First-principles data

4H-SiC covered by a-Ga₂O₃ was studied in DFT-r2SCAN (remark: a learned potential made the glass), where its density of the insulating layer equals 4.99 g/cm³ and its electronic contribution to the insulator's dielectric constant equals 3.40.
GaN covered by a-Ge₂Ta₂O₉ was studied in DFT-r2SCAN (remark: a learned potential made the glass), where its density of the insulating layer equals 5.07 g/cm³ and its electronic contribution to the insulator's dielectric constant equals 3.10.
amorphous AlLaO3 on 4H-SiC was studied in DFT-r2SCAN (remark: a learned potential made the glass), where its density of the insulating layer equals 4.78 g/cm³ and its electronic contribution to the insulator's dielectric constant equals 3.42.
Within DFT-r2SCAN, amorphous ZrO2 on GaN (remark: a learned potential made the glass) is found to have a density of the insulating layer of 5.26 g/cm³ and an electronic contribution to the insulator's dielectric constant of 4.53.
Within DFT-r2SCAN, GaN covered by a-B₂O₃ (remark: a learned potential made the glass) is found to have a density of the insulating layer of 1.55 g/cm³ and an electronic contribution to the insulator's dielectric constant of 1.93.
Within DFT-r2SCAN, amorphous La0.6Zr0.4O1.7 on 4H-SiC (remark: a learned potential made the glass) is found to have a density of the insulating layer of 5.72 g/cm³ and an electronic contribution to the insulator's dielectric constant of 4.25.
Within DFT-r2SCAN, GaN covered by a-Si₀.₈Ti₀.₂O₂ (remark: a learned potential made the glass) is found to have a density of the insulating layer of 2.36 g/cm³ and an electronic contribution to the insulator's dielectric constant of 2.44.
Within DFT-r2SCAN, 4H-SiC covered by a-Mg₀.₆Al₀.₄O₁.₂ (remark: a learned potential made the glass) is found to have a density of the insulating layer of 2.82 g/cm³ and an electronic contribution to the insulator's dielectric constant of 2.71.
Within DFT-r2SCAN, GaN covered by a-Si₀.₉Al₀.₁O₁.₉₅ (remark: a learned potential made the glass) is found to have a density of the insulating layer of 2.26 g/cm³ and an electronic contribution to the insulator's dielectric constant of 2.16.
4H-SiC covered by a-Al₀.₉Si₀.₁O₀.₉₄N₀.₄ was studied in DFT-r2SCAN (remark: a learned potential made the glass), where its density of the insulating layer equals 2.85 g/cm³ and its electronic contribution to the insulator's dielectric constant equals 3.05.
Within DFT-r2SCAN, amorphous SiTiO4 on GaN (remark: a learned potential made the glass) is found to have a density of the insulating layer of 2.43 g/cm³ and an electronic contribution to the insulator's dielectric constant of 2.85.
Within DFT-r2SCAN, amorphous Al0.5Si0.5O1.07N0.46 on GaN (remark: a learned potential made the glass) is found to have a density of the insulating layer of 2.55 g/cm³ and an electronic contribution to the insulator's dielectric constant of 2.74.
GaN covered by a-Si₀.₉Sr₀.₁O₁.₉ was studied in DFT-r2SCAN (remark: a learned potential made the glass), where its density of the insulating layer equals 2.48 g/cm³ and its electronic contribution to the insulator's dielectric constant equals 2.23.
GaN covered by a-Sc₂Si₂O₇ was studied in DFT-r2SCAN (remark: a learned potential made the glass), where its density of the insulating layer equals 2.70 g/cm³ and its electronic contribution to the insulator's dielectric constant equals 2.81.
Within DFT-r2SCAN, 4H-SiC covered by a-Ba₂Y₂O₅ (remark: a learned potential made the glass) is found to have a density of the insulating layer of 4.92 g/cm³ and an electronic contribution to the insulator's dielectric constant of 3.53.
Within DFT-r2SCAN, amorphous Al0.7Y0.3O0.91N0.39 on 4H-SiC (remark: a learned potential made the glass) is found to have a density of the insulating layer of 3.73 g/cm³ and an electronic contribution to the insulator's dielectric constant of 3.60.
amorphous Y0.6Si0.4O1.24N0.31 on 4H-SiC was studied in DFT-r2SCAN (remark: a learned potential made the glass), where its density of the insulating layer equals 4.16 g/cm³ and its electronic contribution to the insulator's dielectric constant equals 3.52.
GaN covered by a-Si₀.₈B₀.₂O₁.₉ was studied in DFT-r2SCAN (remark: a learned potential made the glass), where its density of the insulating layer equals 2.18 g/cm³ and its electronic contribution to the insulator's dielectric constant equals 2.14.
Within DFT-r2SCAN, GaN covered by a-Si₀.₈Ge₀.₂O₂ (remark: a learned potential made the glass) is found to have a density of the insulating layer of 2.53 g/cm³ and an electronic contribution to the insulator's dielectric constant of 2.20.
4H-SiC covered by a-Lu₀.₆P₀.₄O₁.₁₆N₀.₅ was studied in DFT-r2SCAN (remark: a learned potential made the glass), where its density of the insulating layer equals 6.40 g/cm³ and its electronic contribution to the insulator's dielectric constant equals 3.35.
GaN covered by a-Al₀.₅B₀.₅O₀.₉₁N₀.₃₉ was studied in DFT-r2SCAN (remark: a learned potential made the glass), where its density of the insulating layer equals 2.32 g/cm³ and its electronic contribution to the insulator's dielectric constant equals 2.66.
4H-SiC covered by a-Sc₀.₈Hf₀.₂O₀.₉₇N₀.₄₂ was studied in DFT-r2SCAN (remark: a learned potential made the glass), where its density of the insulating layer equals 5.01 g/cm³ and its electronic contribution to the insulator's dielectric constant equals 5.02.
Within DFT-r2SCAN, GaN covered by a-Mg₂Sc₂O₅ (remark: a learned potential made the glass) is found to have a density of the insulating layer of 3.30 g/cm³ and an electronic contribution to the insulator's dielectric constant of 3.54.
Within DFT-r2SCAN, GaN covered by a-BaTiO₃ (remark: a learned potential made the glass) is found to have a density of the insulating layer of 4.27 g/cm³ and an electronic contribution to the insulator's dielectric constant of 3.42.